Simulation summary

ZrSnSe4 (C2/m), neutral Zr vacancy, 36-atom cell
functional: PBE+D3(BJ)
mean outward NN displacement Δr around the defect: -0.134 Å
maximum host-atom displacement: 0.498 Å

Ga<sub>3</sub>In<sub>2</sub>As<sub>5</sub> (Cm), (010)-oriented surface, 6.2 Å film
functional: HSE06
calculated min. direct gap: 1.346 eV
experiment: Ga0.6In0.4As (alloy, F-43m): band gap = 0.9 eV (polycrystal, direct, n-type, extrapolated to 0 K, optical absorption)

Fe2Ni3 (Immm), (001) surface, 19.0 Å film
functional: LDA
work function Φ: 4.5 eV

MoW<sub>3</sub>S<sub>8</sub> (Pmm2), neutral point defect Li<sub>i</sub>, 24-atom cell, from the pure elements
functional: GGA-PBEsol
remark: doubtful: it includes the strain energy of another functional's geometry
formation enthalpy: -0.3 eV